Compound  System  Method  Remark  b(⁹¹Zr) (axial hf coupling, A∥ = a + 2b) [MHz]
monoclinic O2Zr  aluminum-nitrogen pair (Al_{Zr}–N_{O}), charge -1, spin 1/2, on the O site with 3 Zr at a mean 2.09 Å, about C1 symmetry, nucleus: Zr with 6 O at 2.04 to 2.29 Å and 1 N at 2.20 Å, 2.2 Å from the atom with the most spin  DD-PBE0 on HSE06 geometries  this charge is never the stable one; the isotropic part lacks core polarization  -1.21